HSE06+D3 predicts that TiSn$_2$S$_3$Se$_3$ (R3) (-1% uniaxial strain parallel to [11$\bar{2}$0]) has an average transverse strain of 0.238 %.
DFT-r2SCAN predicts that TiIr (P4/mmm) (-1.6% uniaxial strain along [110]) has an average transverse strain of 0.613 %.
DFT-r2SCAN gives Rh$_2$Pd$_2$SbAs (P4mm) (+2% uniaxial strain parallel to [110]) an average transverse strain of -0.552 %.
DFT-PBEsol predicts that intermetallic CrAl$_3$ (I4/mmm) (+2% uniaxial strain parallel to [001]) (remark: not the ground state) has an average transverse strain of -0.418 %.
r²SCAN+D3(BJ) predicts that Lu2CCl2 (R-3m) (-1% uniaxial strain along [1-100]) has an average transverse strain of 0.168 %.
r²SCAN+D3(BJ) gives Hf$_2$VS$_2$Se$_4$ (P$\bar{3}$m1) (-0.8% uniaxial strain parallel to [0001]) an average transverse strain of 0.065 %.
DFT-r2SCAN gives ZrTe (P-6m2) (+3% uniaxial strain along [1-100]) an average transverse strain of -0.819 %.
DFT-r2SCAN gives niobium germanide (Nb$_7$Ge) (I4/mmm) (+1.5% uniaxial strain parallel to [110]) an average transverse strain of -0.581 %.
DFT-r2SCAN predicts that Ir7RhNi2 (P3m1) (-1.5% uniaxial strain along [0001]) has an average transverse strain of 0.460 %.
DFT-PBEsol predicts that intermetallic Co$_3$Ni$_4$ (I4/mmm) (+2.4% uniaxial strain parallel to [001]) has an average transverse strain of -0.782 %.
DFT-r2SCAN gives Sr$_2$CuO$_2$Cl$_2$ (I4/mmm) (+1% uniaxial strain parallel to [110]) an average transverse strain of -0.298 %.
r²SCAN+rVV10 gives SnGeO$_3$ (R$\bar{3}$) (+2% uniaxial strain parallel to [11$\bar{2}$0]) an average transverse strain of -0.611 %.